{"compound": "CrCuPd6", "space_group": "P4/mmm", "method": "r2SCAN", "electron occupation of the 3d subshell per chromium atom": 4.8, "centroid of the occupied Cr 3d PDOS (E_F = 0) [eV]": -1.85, "electron occupation of the 4d subshell per palladium atom": 9.3, "centroid of the occupied Pd 4d PDOS (E_F = 0) [eV]": -2.73, "electron occupation of the 3d subshell per copper atom": 9.8, "centroid of the occupied Cu 3d PDOS (E_F = 0) [eV]": -1.98}
{"compound": "AuCuPd2", "space_group": "R3m", "method": "r2SCAN", "R(450 nm) [%]": 59, "R(550 nm) [%]": 64, "R(633 nm) [%]": 66, "R(650 nm) [%]": 67}
{"compound": "NiS5V2", "space_group": "Cmcm", "method": "r2SCAN+rVV10", "largest sphere-integrated spin magnetic moment [Bohr magnetons]": 0.21, "energy of the lowest competing magnetic order relative to the lowest altermagnetic order [meV per magnetic atom]": -0.2}
{"compound": "Ca3N2", "space_group": "Pbcn", "method": "r2SCAN", "mean atoms-in-molecules (AIM) basin volume for Ca [Å3]": 13.9, "mean atoms-in-molecules (AIM) basin volume for N [Å3]": 22.6}